rubidium hexafluorobromate (RbBrF₆) [R3̄m] by r2SCAN meta-GGA → high-frequency dielectric constant ε∞ 2.34, lowest optical phonon frequency ω_opt(Γ) -22 1/cm, highest Γ-point phonon frequency including LO–TO splitting 592 1/cm
Li4HfTe4 [P2/m] by r2SCAN meta-GGA → high-frequency dielectric constant ε∞ 7.45, lowest optic-mode frequency ω_opt,min 52 1/cm, highest Γ-point phonon frequency including LO–TO splitting 383 1/cm, highest principal index of refraction 3.04, largest principal component of the Born dynamical charge on hafnium 7.72 e
Pb3TiO6 [R3] by r2SCAN meta-GGA → high-frequency dielectric constant ε∞ 5.39, lowest optical phonon frequency ω_opt(Γ) 76 1/cm, highest Γ-point phonon frequency including LO–TO splitting 642 1/cm, average frequency of the IR-active modes 181 1/cm
TiIrP [F4̄3m] by r2SCAN meta-GGA → high-frequency dielectric constant ε∞ 15.80, lowest optical phonon frequency ω_opt(Γ) 253 1/cm, highest Γ-point phonon frequency including LO–TO splitting 317 1/cm
Li₂SiS₃ [Cmc2₁] by r2SCAN meta-GGA → high-frequency dielectric constant ε∞ 4.09
KHfF5 [Cmcm] by r2SCAN meta-GGA → high-frequency dielectric constant ε∞ 1.99, lowest optical phonon frequency ω_opt(Γ) 33 1/cm, highest Γ-point phonon frequency including LO–TO splitting 606 1/cm
lithium hexafluoroniobate (LiNbF₆) [R3̄] by r2SCAN meta-GGA → high-frequency dielectric constant ε∞ 2.30
Li₂SnSe₃ [Cc] by r2SCAN meta-GGA → high-frequency dielectric constant ε∞ 5.20
Na3TlCl4 [Pm-3m] by r2SCAN meta-GGA → high-frequency dielectric constant ε∞ 3.03, lowest optic-mode frequency ω_opt,min 10 1/cm, highest Γ-point phonon frequency including LO–TO splitting 229 1/cm, vibrational frequency of sodium moving in phase with its own copies 103 1/cm
KZn₂ScTe₄ [C2/m] by r2SCAN meta-GGA → high-frequency dielectric constant ε∞ 6.80, lowest optic-mode frequency ω_opt,min 48 1/cm, highest Γ-point phonon frequency including LO–TO splitting 250 1/cm, highest principal index of refraction 2.81, largest principal component of the Born dynamical charge on scandium 5.08 e
SbCN₃ [R3̄c] by HSE06 hybrid DFT → high-frequency dielectric constant ε∞ 6.44, lowest optical phonon frequency ω_opt(Γ) 206 1/cm, highest Γ-point phonon frequency including LO–TO splitting 1499 1/cm
Cu₂ZnHfTe₄ [P4̄2m] by DFT (PBE) → high-frequency dielectric constant ε∞ 8.36, lowest optical phonon frequency ω_opt(Γ) 56 1/cm, highest Γ-point phonon frequency including LO–TO splitting 206 1/cm, Pekar factor 1/ε∞ − 1/ε_0 0.0121
Ba4OI3Cl3 [P63mc] by r2SCAN meta-GGA → high-frequency dielectric constant ε∞ 3.49
KBaP [P6̄2m] by r2SCAN meta-GGA → high-frequency dielectric constant ε∞ 6.95, lowest optical phonon frequency ω_opt(Γ) 49 1/cm, highest Γ-point phonon frequency including LO–TO splitting 251 1/cm, average frequency of the IR-active modes 64 1/cm
lithium thiocyanate (LiSCN) [R3m] by HSE06 hybrid DFT → high-frequency dielectric constant ε∞ 3.00, lowest optical phonon frequency ω_opt(Γ) -113 1/cm, highest Γ-point phonon frequency including LO–TO splitting 2196 1/cm
gamma-lithium metaborate by r2SCAN meta-GGA → high-frequency dielectric constant ε∞ 2.81, lowest optical phonon frequency ω_opt(Γ) 307 1/cm, highest Γ-point phonon frequency including LO–TO splitting 1211 1/cm, average frequency of the IR-active modes 447 1/cm